Simulation summary

DFT-HSE06 run on α-quartz SiO2 [P3221], B-C pair (B_Si–C_Si), charge 0, spin 1/2, about C1 symmetry, nucleus: O with 1 Si at 1.66 Å, with the most spin finished: net p-electron spin within the atom's projector augmented-wave sphere = 0.725 electrons
DFT-r2SCAN run on amorphous In-Ga-Zn oxide (In:Ga:Zn = 2:1:1), O atom (bonded to 3 In and 1 Zn; to 2 In and 1 Zn without the defect; 3.45 Å from the defect) at an O vacancy (charge 0; the missing O was bonded to 1 Ga and 2 Zn; nearest metals Ga at 1.6 Å, Zn at 1.6 Å, Zn at 2.8 Å, Zn at 3.0 Å and Zn at 3.3 Å) (remark: not checked against measurements; a learned potential made the glass; with the core hole its sign may differ) finished: initial-state oxygen 1s core-electron binding energy minus its mean value in the film without defects = 0.13 eV, initial-state chemical shift of the O 1s XPS binding energy from the same atom's defect-free value = 0.00 eV
transition-state theory on optB88-vdW//r2SCAN+rVV10 run on amorphous Al2O3 with 7.2 OH per nm², reaction O-[C4H12NSi]* + MoO2Cl2 → O-MoOCl2(O[C4H12NSi])* at a full inhibitor layer of bis(dimethylamino)dimethylsilane (bound by SiMe2(NMe2)2 + H* → SiC4H12N* + C2H7N; 1.8 per nm²), 1.11 nm² cell, gas at 10 Pa (remark: not checked against measurements; one patch of a glass that a learned potential made; the product can fall back, so it assumes a further step that takes 1 s; the slab has a lower form; with estimated vibrations) finished: log10 of the net turnover frequency in s⁻¹ at 250 °C, neglecting competing reactions = -6.7, log10 of the net turnover frequency in s⁻¹ at 400 °C, neglecting competing reactions = -6.0, log10 of the net turnover frequency in s⁻¹ at 550 °C, neglecting competing reactions = -7.4
RPBE on rescaled rev-vdW-DF2 geometries run on layer of atomic O on the Al-terminated Al3Ta(110) surface, O at a coverage of 10.0 × 10¹⁸ atoms m⁻² (remark: the same calculation in rev-vdW-DF2 missed its lab check on pure metals; metastable, as a structure with one of the layer's atoms under the surface lies lower) finished: mean adsorption energy per O atom (O taken from gaseous H2O minus H2, negative if exothermic) = -1.19 eV
a collision-limit estimate on ωB97M-V//PBE0-D3(BJ) with Lindemann falloff run on the gas-phase reaction AlCl2F → AlCl2 + F (remark: not checked against measurements) finished: log10(k_max / s⁻¹) at 300 °C in 100 Pa N2, with k_max an upper bound on the rate constant = -43.9
rev-vdW-DF2 run on decomposition of surface-bound CH3CH2CHC to surface-bound CH3CHCHC and hydrogen adatom on Ni(111) finished: d(C–H) at the transition state for the bond being cleaved = 1.50 angstrom, ν‡ (magnitude of the imaginary frequency, fixed slab) = 941 cm⁻¹, q_Bader(ads) at the TS = -0.50 e, change in forward activation energy on including zero-point energy = -0.16 eV
r2SCAN+rVV10 run on otherwise clean Ge(001)-(2×1) surface, band of the bend of GeH bonded to three Ge (2 modes per cell) at the reacting site before the step I* + H* → HI(g) (at facing atoms of two dimer rows (Ge-I and Ge-H)), simulation cell of 2.6 nm² finished: lower end of the band's harmonic frequency range = 516 cm⁻¹, harmonic wave number of the uppermost mode in the band = 549 cm⁻¹
r2SCAN+rVV10 run on wurtzite GaN with Li on 12.5% of the cation sites and Ti on 25% of the cation sites, stress-free, one quasi-random Ga30Ti12Li6N48 cell, single domain finished: clamped-ion elastic constant C33 = 384 GPa
detailed balance with unit sticking on optB88-vdW//rev-vdW-DF2 run on adsorbed BHI2 on Mo(110) (remark: the same calculation in rev-vdW-DF2 missed its lab check on binding energies; some starts fell apart, so it may be short-lived) finished: log10 k_des(200 °C) in s⁻¹ = 2.8, log10 k_des(300 °C) in s⁻¹ = 5.1, log10 k_des(400 °C) in s⁻¹ = 6.8
DFT-r2SCAN run on amorphous InGaZnO4, 12 O atoms (those within 4 Å of the defect) at an O vacancy (charge +2; the missing O was bonded to 1 In, 1 Ga and 1 Zn; nearest metals Zn at 2.3 Å, In at 2.6 Å, Ga at 2.7 Å, Zn at 3.2 Å and In at 3.4 Å) (remark: not checked against measurements; a learned potential made the glass; without the cell's charged background, about 0.2 eV higher per unit of positive charge) finished: average initial-state O 1s BE shift vs. the same atoms in the defect-free cell = 0.12 eV
transition-state theory on HSE06-D3(BJ)//r2SCAN+rVV10 run on bare monoclinic HfO2(-111), etch step CCl4(g) → CCl3 (near the surface, with no covalent bond to it) + Cl (on 1 Hf), where the CCl3 is held as a cation (CCl4 breaking its C-Cl bond), 1.31 nm² cell (remark: not checked against measurements; the saddle may be that of another motion) finished: base-10 logarithm of the forward rate per unoccupied site in s⁻¹, from the gas at 1 Torr, 250 °C = -2.5, base-10 logarithm of the forward rate per unoccupied site in s⁻¹, from the gas at 1 Torr, 600 °C = -0.7, log10(k/s⁻¹) from the adsorbed state at 25 °C = -8.0, log10(k/s⁻¹) from the adsorbed state at 250 °C = 0.9, log10(k/s⁻¹) from the adsorbed state at 600 °C = 5.7
r2SCAN+rVV10 run on MFM capacitor at 0 V (ferroelectric: tetragonal P4mm BaTiO3 (001), both electrodes: Ag (001)), 17 cation planes thick, ending in TiO2, fcc Ag strained to fit the film, abrupt single-domain model, at the interface that the polarization points toward (remark: not checked against measurements) finished: density of atomic contacts across the interface between film-side O and electrode-side Ag = 12.7 per nm², minimum O(film)–Ag(electrode) interatomic distance d_min = 2.36 angstrom, average O(film)–Ag(electrode) contact distance = 2.36 angstrom, density of atomic contacts across the interface between film-side Ti and electrode-side Ag = 25.4 per nm², minimum Ti(film)–Ag(electrode) interatomic distance d_min = 3.19 angstrom, average Ti(film)–Ag(electrode) contact distance = 3.19 angstrom
ωB97M-V//ωB97X-D3(BJ) run on gaseous Si(OEt)2, name: diethoxosilicon (remark: more diffuse functions might bind the anion more; the ion is at best metastable) finished: proportion of Si 3p character in the extra electron's orbital in the optimised anion structure = 79 %, proportion of O 2p character in the extra electron's orbital in the optimised anion structure = 9 %, fraction of the relaxed anion's excess-electron orbital outside the occupied free-atom shells = 10 %, RMS orbital radius of the additional electron in the relaxed negative ion = 2.6 angstrom
HSE06+rVV10 on r2SCAN+rVV10 geometries run on one Fe adatom on free-standing monolayer h-BN with a tetravacancy (one N and its three neighbours removed) whose 6 rim atoms each hold one H (remark: not checked against measurements) finished: penetration barrier through the sheet from the landing site = 0.79 eV
DFT-r2SCAN run on ScOs3B4 [Cmcm], r2SCAN structure, axes a < c < b finished: areal ballistic conductance for transport normal to the (111) plane = 0.309 ×10¹⁵ S/m²
r2SCAN-D4//PBE0-D3(BJ) run on gas-phase reaction WCl3(OiPr)3 → WCl3(OiPr)2 + OiPr (remark: not checked against measurements) finished: enthalpy of bond dissociation at 298 K = 310.3 kJ/mol
transition-state theory on optB88-vdW//r2SCAN+rVV10 run on clean Pt(111), MoCl5 adsorbed on a full inhibitor layer of (dimethylamino)trimethylsilane (bound by SiMe3(NMe2) → SiC5H14N* + ½ H2; 1.8 per nm²), supercell area 1.67 nm², p_gas = 10 Pa (remark: not checked against measurements; its electronic state is in doubt; the inhibitors move aside, over an unknown barrier; with estimated vibrations) finished: log10 of the fractional coverage of physisorbed or chemisorbed intact molecules in equilibrium with the gas at 400 °C, not counting reactions = -2.5
LAK + defect scattering theory run on Ir [Fm-3m], substitutional W (W_Ir) (remark: spin-orbit coupling would change it) finished: Δρ_0/c in the dilute limit = 2.34 μΩ cm per at.%
r2SCAN+rVV10 run on H-passivated Si(001)-2×1, neutral Bi atom on Si's site, simulation cell of area 2.36 nm² (remark: this method missed its lab check) finished: segregation energy from the ninth atomic layer to the top atomic layer, with that site's H gone to the gas as ½ H2 (negative if favourable) = -1.75 eV
TASK run on near-interface C_Si defect in SiO2/4H-SiC(1-100), 2.8 Å past interface 1 into 4H-SiC, position bonded to 4 carbon atoms (remark: one site in one model; one charge is only metastable; not converged with the cell's size; the same calculation in HSE06 missed its lab check) finished: (0/-2) charge transition level above the VBM of 4H-SiC = 3.13 eV, (-1/-2) charge transition level above the VBM of 4H-SiC = 3.09 eV
r2SCAN+rVV10 run on clean Ru(0001), surface Ru atom (bonded to 9 Ru, and to C of the adsorbate; 0.1 Å above the adsorbate-free surface's top heavy atom; one of 2 alike) beside reacted RuCpEt(CO)2 (split into C8H10ORu (on Ru) and CO (on Ru)), surface concentration Γ = 0.99 nm⁻² (remark: other products may be lower) finished: minimum Ru–Ru bond length = 2.59 angstrom, max. Ru-Ru bond distance = 2.80 angstrom, Ru–C bond length to the adsorbate = 2.11 angstrom
r2SCAN-D4/SMD//B3LYP-D4 with 12 explicit outer waters run on TaO(OH)3(H2O)2 + C2H6O2 = Ta(C2H4O2)(OH)3(H2O) + 2 H2O (aqueous), ligand, in any protonation state: ethylene glycol (remark: not checked against measurements, and ωB97M-V/SMD's mean absolute error on binding constants is 1.8 log units) finished: log10(K_eq) at T = 25 °C = 6.1
LC-ωPBE-D3(BJ)/SMD//B3LYP-D4 run on the aqueous reaction SiF3(CH(SiH3)2) + H2O → SiF3(OH) + SiH3(CH2SiH3), undissociated molecules at 1 mol/L in pure water, no explicit solvent (remark: checked against only a few measurements) finished: reaction free energy at 25 °C = -75.1 kJ/mol
LAK on r2SCAN geometries run on amorphous oxide with a metal composition of In:Ga:Zn = 1:3:6, O atom (bonded to 1 In, 1 Ga and 2 Zn at 1.85 to 2.63 Å), quenched structure 2, no defects (remark: such values missed their lab check; a learned potential made the glass) finished: C_Q (e²qQ/h) of ¹⁷O = 2.64 MHz
RPBE//r2SCAN+rVV10 run on amorphous HfF4, reaction Hf(hfac)4* → Hf vacancy + Hf(hfac)4(g) at a top Hf atom (originally bonded to 6 F), 1.39 nm² cell (remark: not checked against measurements; a state may be metastable; crowded by its periodic images; one site of one small amorphous model) finished: energy to desorb the etch product = -2.51 eV
PBEsol + non-self-consistent spin-orbit coupling on rescaled r2SCAN geometries run on Nb [Im-3m], isolated [110] nanowire with a diameter of 0.83 nm, made, 14 atoms per unit cell, T = 300 K, transport along the wire axis (remark: not checked against measurements; functionals differ widely on its moments; run without spin, though it may be magnetic) finished: ballistic conductance for a Fermi level shift of -0.2 eV = 5.41 G₀, ballistic conductance for a Fermi level shift of -0.1 eV = 5.88 G₀, ballistic conductance for a Fermi level shift of +0.1 eV = 5.21 G₀, ballistic conductance for a Fermi level shift of +0.2 eV = 5.77 G₀
HSE06 (partly with r2SCAN force constants) + T-matrix run on 4H-SiC, C-site Bi (Bi_C), 4H, hexagonal C site, charge state +1 (remark: not checked against measurements; the defect's scattering is probably a little low; a weak resonance can come from the cell's size; from a small supercell, whose images affect the defect strongly) finished: ν_res for phonon scattering = 3.1 THz
RPBE//r2SCAN+rVV10 run on dimer-reconstructed Si(100)-(2×1) surface with each dimer atom capped by one F, etch step (*Ge)(*Si)SiF2 + F(g) → (*Si)SiF3 + *Ge• (F• breaking the Si-Ge back bond, from the Si side; once the site has reacted with 1 F2; Ge in place of one of the site's Si neighbours), cell area 1.18 nm² (remark: not checked against measurements; the path was followed in a higher electronic state) finished: reaction energy relative to the separated reactants = -3.93 eV
r2SCAN on r2SCAN+rVV10 geometries run on pristine NiAl(110), reacted SiMeCl3 (split into CH3Cl2Si (on Ni) and Cl (on Al and Ni)), surface concentration Γ = 1.08 nm⁻² (remark: other products may be lower) finished: work function Φ of the adsorbate/substrate system = 4.60 eV
LAK on r2SCAN geometries run on indium zinc oxide (amorphous, 5 In per 1 Zn), O atom (bonded to 4 In at 2.10 to 2.26 Å), quenched structure 1, no defects (remark: such values missed their lab check; a learned potential made the glass) finished: C_Q (e²qQ/h) of ¹⁷O = -2.41 MHz
LAK on r2SCAN geometries run on amorphous In-Ga-Zn oxide (In:Ga:Zn = 10:1:1), H atom (of a hydroxyl; nearest O at 0.974 and 2.41 Å; its O has In at 2.29 Å (which has 6 O), In at 2.34 Å (6 O), In at 2.43 Å (6 O)) at interstitial H (charge +1; as a hydroxyl; nearest metals In at 2.6 Å, In at 2.7 Å, In at 2.7 Å, Ga at 2.9 Å and In at 3.0 Å) (remark: such values missed their lab check, which had only other elements; a learned potential made the glass) finished: NQCC C_Q for ²H = 0.275 MHz, quadrupolar asymmetry = 0.05
LAK on r2SCAN geometries run on amorphous In2O3, O atom (bonded to 4 In at 2.13 to 2.30 Å), quenched structure 2, no defects (remark: such values missed their lab check; a learned potential made the glass) finished: C_Q (e²qQ/h) of ¹⁷O = 2.22 MHz